| Crystal | Symmetry | Functional | Remark | Formation energy [eV atom⁻¹] |
|---|---|---|---|---|
| ZnIn2PbAs4 | I-42m | DFT-LDA | - | -0.10 |
| Mn14FeSn | No. 38 | SevenNet-0 (machine-learned potential) | - | 0.11 |
| LiSmPd2P2 | No. 164 | PET-OMat-S (machine-learned potential) | - | -0.98 |
| MgCu5 | No. 189 | MACE-MPA-0 (machine-learned potential) | - | -0.03 |
| Y3AuZn2Al3 | No. 189 | GGA-PBEsol | - | -0.62 |
| Pt3CuGe6 | No. 166 | r²SCAN | - | -0.24 |
| lead metastannate (PbSnO3) | No. 127 | AM05 | - | -1.42 |
| Ga4SnSb2Se | No. 121 | SCAN | doubtful: it includes the strain energy of another functional's geometry | -0.18 |
| Cu4NiAl5 | P4/mmm | GGA-PBEsol | - | -0.28 |
| ZrTe | P63mc | rMS-RPBEl | - | -0.39 |
| CuGa2AsSe2 | No. 119 | MS2 | - | -0.39 |
| TiW3S7Se | No. 156 | rev-vdW-DF2 | - | -1.00 |
| SnSiSSe3 | P21/m | PET-OMAD-S+D3(BJ) (machine-learned potential) | doubtful: it relaxed to a cell whose proportions differ from the given one's by over 8% | -0.42 |
| Sn3C4Si3 | No. 44 | GGA-PBEsol | - | 0.88 |
| Pd4NiCoSn2 | Pmmm | HSE | - | -0.49 |
| Sc4Sb2Se9 | No. 8 | PET-OMAD-S+D3(BJ) (machine-learned potential) | - | -1.19 |
| InSnAs | No. 107 | DFT-LDA | doubtful: it includes the strain energy of another functional's geometry | 0.06 |
| Cu2ZnSnSe3Te | Cm | GGA-PBEsol | - | -0.31 |
| In4Al2N3P3 | No. 156 | PET-OMat-S (machine-learned potential) | - | -0.16 |
| GaAl4As2Sb3 | No. 119 | PET-OMat-S+D3(BJ) (machine-learned potential) | - | -0.15 |
| MoTlO4 | No. 65 | RPA@r2SCAN | - | -1.37 |
| Fe2NiPd | P4/mmm | RPA@PBEsol | doubtful: it includes the strain energy of another functional's geometry | -0.10 |
| Ni2AuAl | P4/mmm | MS1 | - | -0.36 |
| CoRuAgCu | No. 25 | r2SCAN+rVV10 | - | 0.41 |